DFT results

Neutral La_Rh in tetragonal LaRhSiN [P4/nmm] (pure-element reservoirs, 32-atom supercell) was studied in r²SCAN+D3(BJ)-ATM, where its E_f equals 5.9 eV.
AgCd2AlS4 [Ama2] was studied in PBEsol, where its ΔEf equals -0.6 eV/atom.
Si_Sn in cubic TiNi2Sn [Fm-3m] (substitution level 1/8) was studied in HSE06, where its density of electronic states g(E) within roughly 0.4 eV on either side of the Fermi level equals 0.391 states/eV per atom.
Within HSE06, S_C in tetragonal CaMo2Ge2C [P4/mmm] (substitution level 1/4) is found to have a density of electronic states g(E) within roughly 0.4 eV on either side of the Fermi level of 0.331 states/eV per atom.
Within WC, Gd_Ti in L10 titanium aluminide (substitution level 1/16) is found to have a density of electronic states g(E) within roughly 0.4 eV on either side of the Fermi level of 0.896 states/eV per atom, a spin polarization around the Fermi energy of -0.50 %, a net spin magnetic moment per cell of 7.445 μB and a largest local magnetic moment (spin contribution) of 7.112 μB.
Within PBEsol, the (100) surface of BaSr2CaSb2O [I4mm] (9.9 Å film) is found to have an electron affinity (EA) of 2.1 eV.
Within PBEsol+DMFT, Fe3Ge [Fm-3m] is found to have a largest lasting magnetic moment of any d shell in the paramagnetic regime of 2.362 μB and a largest equal-time local magnetic moment of any d shell of 2.615 μB.
Within OFR2, a neutral B vacancy in ScNb2B6 [P-31m] (54-atom cell, from the pure elements) (remark: doubtful: it includes the strain energy of another functional's geometry) is found to have an E_f of 1.7 eV.
Within AM05, a neutral Rh-on-Sn antisite in CrRh2Sn [I4/mmm] (32-atom cell) (remark: doubtful: the average over energy may be far from the value at the Fermi level itself, and can even change the other way) is found to have a density of electronic states g(E) within roughly 0.4 eV on either side of the Fermi level of 0.827 states/eV per atom.
Neutral V_Nb in tetragonal NbIrCo2 [P4/mmm] (pure-element reservoirs, 32-atom supercell) was studied in r2SCAN, where its E_f equals 4.4 eV.
Within PBEsol, Ca_In in L12 Pt3In [Pm-3m] (substitution level 1/8) is found to have a density of electronic states g(E) within roughly 0.4 eV on either side of the Fermi level of 0.702 states/eV per atom.
monoclinic KGeF2Cl (010) [P21/m] (film thickness 5.9 Å) was studied in r²SCAN+D3(BJ), where its surface energy per unit area equals 0.2 J/m².
Within PBEsol, Pb2CdSTe2 [P-3m1] is found to have a cell volume per atom of 29 Å³ per atom.
A sheet of Sb4S2SeTe3 [Cm] (2 layers) was studied in rVV10, where its cleavage energy Ecl equals 0.5 J/m².
tetragonal ScRh2Si2 [I4/mmm] was studied in TM, where its density of electronic states g(E) within roughly 0.4 eV on either side of the Fermi level equals 0.427 states/eV per atom.
Within HSE06+BSE, a sheet of AsSeCl [C2/m] (1 layer) is found to have a binding energy Eb of the lowest-energy direct exciton of 0.753 eV and an energy of the lowest optically active exciton of 1.429 eV.